Computed values

## amorphous WO3 with 4.1 OH per nm² (a model of tungsten's native oxide), HfCl4 adsorbed on a full inhibitor layer of (dimethylamino)trimethylsilane (bound by SiMe3(NMe2) + H* → SiC3H9* + C2H7N; 2.7 per nm²), less one molecule per cell,, 1.46 nm² cell
r2SCAN+rVV10 results
remark: one patch of a glass that a learned potential made
shortest distance from the molecule's Hf to the surface's O: 2.20 Å
height of the precursor Hf atom above the topmost heavy atom of the undisturbed layer: -0.2 Å
net Bader charge of the adsorbed molecule: -0.04 e

## amorphous HfO2 with 6.7 OH per nm², HfI4 adsorbed, 1.19 nm² cell
r2SCAN+rVV10 results
remark: one patch of a glass that a learned potential made
shortest distance from the molecule's Hf to the surface's O: 2.12 Å
shortest distance from the molecule's I to the surface's Hf: 3.34 Å
Δd_max(Hf–I)/d_0 upon adsorption: 9 %
net Bader charge of the adsorbed molecule: -0.06 e

## (0001)-oriented Ru with a (2×2) superstructure of hcp-bound O (one O per four surface Ru atoms), tetrakis(dimethylamido)hafnium adsorbed, surface cell area 1.01 nm²
r2SCAN+rVV10 results
remark: crowded by its periodic images
shortest distance from the molecule's Hf to the surface's O: 2.18 Å
shortest distance from the molecule's Hf to the surface's Ru: 2.84 Å
shortest distance from the molecule's N to the surface's Ru: 2.25 Å
Δd_max(Hf–N)/d_0 upon adsorption: 17 %
net Bader charge of the adsorbed molecule: 0.32 e

## methylated amorphous SiO2 (a model of SiOCH), with 2.8 Si-CH3 and 1.4 OH per nm², HfCl4 adsorbed, 1.45 nm² cell
r2SCAN+rVV10 results
remark: one patch of a glass that a learned potential made; the slab may have a lower form
shortest distance from the molecule's Hf to the surface's O: 2.38 Å
shortest distance from the molecule's Cl to the surface's H: 2.38 Å
Δd_max(Hf–Cl)/d_0 upon adsorption: 6 %
net Bader charge of the adsorbed molecule: -0.06 e

## amorphous Ta2O5 with 4.7 OH/nm², trichloro(cyclopentadienyl)hafnium adsorbed, surface cell area 1.27 nm²
r2SCAN+rVV10 results
remark: includes a surface proton's move; one patch of a glass that a learned potential made; the slab has a lower form
shortest distance from the molecule's Hf to the surface's O: 1.99 Å
shortest distance from the molecule's Cl to the surface's H: 1.95 Å
Δd_max(Hf–Cl)/d_0 upon adsorption: 10 %
net Bader charge of the adsorbed molecule: -0.07 e

## hydroxylated (-111) surface of monoclinic ZrO2, with 4.5 bridging OH groups per nm², tetrakis(dimethylamido)hafnium adsorbed, surface cell area 1.33 nm²
r2SCAN+rVV10 results
remark: includes a rearrangement of the surface
shortest distance from the molecule's Hf to the surface's O: 2.16 Å
shortest distance from the molecule's N to the surface's Zr: 2.42 Å
shortest distance from the molecule's N to the surface's H: 1.93 Å
Δd_max(Hf–N)/d_0 upon adsorption: 14 %
net Bader charge of the adsorbed molecule: 0.07 e

## hydroxylated hexagonal La2O3(0001) (10.0 OH/nm²), HfCl4 adsorbed, surface cell area 1.20 nm²
r2SCAN+rVV10 results
remark: includes a rearrangement of the surface; the slab has a lower form; the surface has many forms, and lower ones may exist
shortest distance from the molecule's Hf to the surface's O: 1.97 Å
shortest distance from the molecule's Cl to the surface's La: 3.15 Å
shortest distance from the molecule's Cl to the surface's H: 2.24 Å
Δd_max(Hf–Cl)/d_0 upon adsorption: 11 %
net Bader charge of the adsorbed molecule: -0.33 e

## Cu2O(100) with 5.6×10¹⁴ cm⁻² bridging OH (copper native oxide model), HfCl4 adsorbed, surface cell area 1.43 nm²
r2SCAN+rVV10 results
shortest distance from the molecule's Hf to the surface's O: 2.30 Å
shortest distance from the molecule's Cl to the surface's H: 2.31 Å
Δd_max(Hf–Cl)/d_0 upon adsorption: 6 %
net Bader charge of the adsorbed molecule: -0.11 e

## amorphous Al2O3 with 7.2 OH per nm², HfI4 adsorbed, 1.11 nm² cell
r2SCAN+rVV10 results
remark: includes a surface proton's move; one patch of a glass that a learned potential made; the slab has a lower form
shortest distance from the molecule's Hf to the surface's O: 2.14 Å
shortest distance from the molecule's I to the surface's Al: 2.82 Å
Δd_max(Hf–I)/d_0 upon adsorption: 10 %
net Bader charge of the adsorbed molecule: -0.02 e